Simulation summary

free-standing (001) slab of tetragonal (P42/nmc) HfO2 with 6 cation layers, orientation given for a 3.6 × 3.6 × 5.2 Å bulk cell, each surface carrying 4 adsorbed H2O per 25 Å² by HSE06 on r²SCAN+rVV10 geometries (remark: not checked against measurements; it may have no barrier to the lower form; some molecules are loosely bound and turn easily; sensitive to the arrangement of H; only metastable) => size of the vacuum-level shift from one face to the other 0.01 eV